| Formula | Space group | Method | Result |
|---|---|---|---|
| Ga₄Rh₅Sc | P4/mmm | r2SCAN | average Bader volume of Sc 9.6 Å3; average Bader volume of Rh 17.4 Å3; average Bader volume of Ga 11.1 Å3 |
| Cd₂MgTeO₆ | P2₁/c | r2SCAN | average Bader volume of Mg 4.7 Å3; average Bader volume of Cd 13.7 Å3; average Bader volume of Te 8.2 Å3; average Bader volume of O 12.4 Å3 |
| C15H16N2O4 | P-1 | r²SCAN+rVV10 | average Bader volume of C 9.2 Å3; average Bader volume of H 5.1 Å3; average Bader volume of O 16.8 Å3; average Bader volume of N 15.3 Å3 |
| Sn₂IrY₂ | C2/m | r2SCAN | average Bader volume of Y 16.8 Å3; average Bader volume of Ir 28.8 Å3; average Bader volume of Sn 29.1 Å3 |
| Ti₅B₂Sb | I4/mcm | r2SCAN | average Bader volume of Ti 11.4 Å3; average Bader volume of B 14.5 Å3; average Bader volume of Sb 30.6 Å3 |
| Al₃Ir | P6₃/mmc | r2SCAN | average Bader volume of Ir 41.4 Å3; average Bader volume of Al 6.6 Å3 |
| FeLi₆Cl₈ | I4/mmm | r²SCAN+U | average Bader volume of Li 3.6 Å3; average Bader volume of Fe 10.7 Å3; average Bader volume of Cl 29.6 Å3 |
| thorium monotelluride | Pm3̄m | r²SCAN+rVV10 | average Bader volume of Th 26.1 Å3; average Bader volume of Te 30.7 Å3 |